{"formula": "Zr2AuZn", "sg": "I4/mmm", "case": "indium substitutional on zinc (In_Zn), 1 of 8 replaced", "xc": "vdW-DF3-opt2", "D(E) averaged from about 0.4 eV below to about 0.4 eV above EF [states/eV per atom]": 0.963}
{"formula": "TaMo4S10", "sg": "Cm", "case": "neutral missing sulfur atom (v_S) (site 7 of 10), calculated in a cell of 30 atoms", "xc": "rVV10", "D(E) averaged from about 0.4 eV below to about 0.4 eV above EF [states/eV per atom]": 0.247}
{"formula": "Sr2Au4ZnGe3", "sg": "P-4m2", "case": "neutral missing germanium atom (v_Ge) (5-fold site), calculated in a cell of 30 atoms", "xc": "HSE06", "D(E) averaged from about 0.4 eV below to about 0.4 eV above EF [states/eV per atom]": 0.336}
{"formula": "Zr2V3Al", "sg": "R-3m", "case": "zinc substitutional on aluminum (Zn_Al), 1 of 4 replaced", "xc": "PBEsol", "D(E) averaged from about 0.4 eV below to about 0.4 eV above EF [states/eV per atom]": 1.469}
{"formula": "InBP2", "sg": "P3m1", "case": "iron substitutional on indium (Fe_In) (site 1 of 2), 1 of 8 replaced", "xc": "WC", "D(E) averaged from about 0.4 eV below to about 0.4 eV above EF [states/eV per atom]": 0.227}
{"formula": "ordered Sc2S0.5Se2.5", "sg": "C2/m", "case": "neutral missing scandium atom (v_Sc) (next to 1 S and 5 Se), calculated in a cell of 30 atoms", "xc": "HSEsol", "D(E) averaged from about 0.4 eV below to about 0.4 eV above EF [states/eV per atom]": 0.098}
{"formula": "MoAl5", "sg": "R-3c", "case": "Zn substituting for Mo, 1 in 8", "xc": "LDA", "D(E) averaged from about 0.4 eV below to about 0.4 eV above EF [states/eV per atom]": 0.326}
{"formula": "MgAu14Al", "sg": "P4/mmm", "case": "Pt substituting for Au (site 4 of 5), 1 in 28", "xc": "PBEsol", "D(E) averaged from about 0.4 eV below to about 0.4 eV above EF [states/eV per atom]": 0.325}